{"compound": "ordered Hf0.5Zr0.5O2", "space_group": "Pc, no. 7", "system": "V(O)–Si(Hf), on the O sublattice with 2 Hf and 1 Zr neighbours, average bond length 2.11 Å, total magnetization 0 μB for q = 0 and 1 μB for q = -1, in a metastable structure at q = 0", "method": "DD-r²SCAN", "mass-weighted displacement ΔQ between the charge states (0/-1) [amu^½ Å]": 4.63, "largest displacement of an atom between the charge states (0/-1) [Å]": 0.62}
{"compound": "4H-silicon carbide", "space_group": "P6_3mc, no. 186", "system": "Mg(Si)–Be(Si), 4H polytype, charge -1, spin 1/2, on the hexagonal site of Si and the hexagonal site of Si, about C1 symmetry, nucleus: C with 3 Si at 1.86 to 1.91 Å, 5.5 Å from the atom with the most spin", "method": "PBEsol on HSE06 geometries", "remark": "may be spin-contaminated", "isotropic ¹³C hyperfine coupling a [MHz]": -1.48, "axial ¹³C hyperfine coupling b (A∥ = a + 2b) [MHz]": -0.86, "net spin on the atom (in its Voronoi cell) [electrons]": -0.008}
{"compound": "bixbyite In2O3", "space_group": "Ia-3", "system": "N on O's site next to Zn on In's site, charge +2, spin 1, on the In site with 6 O at a mean 2.19 Å, about C1 symmetry, nucleus: In with 5 O at 2.10 to 2.17 Å, 3.35 Å from the atom with the most spin", "method": "HSE", "remark": "the isotropic part lacks core polarization", "isotropic ¹¹⁵In hyperfine coupling a [MHz]": 13.2, "axial ¹¹⁵In hyperfine coupling b (A∥ = a + 2b) [MHz]": 2.94}
{"compound": "reaction [Zr(H2PO4)(OH)(H2O)6]²⁺ ⇌ [Zr(HPO4)(OH)(H2O)4]⁺ + 2 H2O + H⁺ in aqueous solution", "system": "ligand, in any protonation state: phosphate", "method": "PBE0-D3(BJ)/SMD//B3LYP-D4 with 12 explicit outer waters", "remark": "the same calculation in ωB97M-V/SMD missed its lab check; the method's mean absolute error on like measurements is 2.2 log units", "pKa at 25 °C": -5.0}
{"compound": "Ir(hfac)(ads) + O(ads) → Ir(ads) + CF3C(O)2CHC(CF3)O(ads) on Ir(100)", "system": "hfac: hexafluoroacetylacetonate", "method": "harmonic transition-state theory on optB88-vdW//rev-vdW-DF2", "remark": "the same calculation in rev-vdW-DF2 missed its lab check on barriers; only an estimate, as no saddle converged", "log10 of the forward rate constant in s⁻¹ (200 °C, per site at unit coverages)": -0.5, "log10 of the forward rate constant in s⁻¹ (300 °C, per site at unit coverages)": 2.0, "log10 of the forward rate constant in s⁻¹ (400 °C, per site at unit coverages)": 3.7, "log10 of the backward rate constant in s⁻¹ (300 °C, per site at unit coverages)": 6.3}
{"compound": "fluorinated (-111)-oriented surface of monoclinic-phase HfO2 with fluorine at 18.3 atoms per square nanometre", "system": "one impact of a neutral 50 eV Xe atom, normally incident, aimed 1.14 Å from F at height 1.0 Å and 1.30 Å from Hf at depth 0.5 Å, substrate temperature 0 K, depths relative to the highest substrate atom, negative above it", "method": "r²SCAN molecular dynamics", "remark": "one trajectory, not a mean", "kinetic energy of the slab (at 1.3 fs) [eV]": 0.00, "kinetic energy of the slab (at 8.9 fs) [eV]": 0.00, "kinetic energy of the slab (at 16.5 fs) [eV]": 0.03, "kinetic energy of the slab (at 24.3 fs) [eV]": 0.89, "kinetic energy of the slab (at 32.6 fs) [eV]": 5.13, "kinetic energy of the slab (at 41.6 fs) [eV]": 5.78}
{"compound": "α-alumina", "space_group": "R-3c, no. 167", "system": "point defect Tc(Al), charge +2, spin 1, about C1 symmetry, nucleus: O with 1 Tc at 1.87 Å and 3 Al at 1.91 to 2.11 Å, 1.87 Å from the atom with the most spin", "method": "DD-PBE0 on HSE06 geometries", "isotropic ¹⁷O hyperfine coupling a [MHz]": -1.53, "axial ¹⁷O hyperfine coupling b (A∥ = a + 2b) [MHz]": -7.27, "net spin on the atom (in its Voronoi cell) [electrons]": 0.077}
{"compound": "a-Al2O3/β-Ga2O3(-201)", "system": "O atom (bonded to 3 Al at 1.76 to 1.83 Å; 2.9 Å from the defect's centre; 3.3 Å into the amorphous Al2O3 from the interface) at an O vacancy with added H (charge +3; 1.6 Å into the amorphous Al2O3 from the interface) in a stack", "method": "HSE", "remark": "one small model of the interface; the glass has partly ordered; includes a wider rearrangement of the stack; atoms move off their sites; the passivant doesn't stay bonded at the defect", "intrinsic-atomic-orbital (IAO) charge of O (ground state) [e]": -0.90}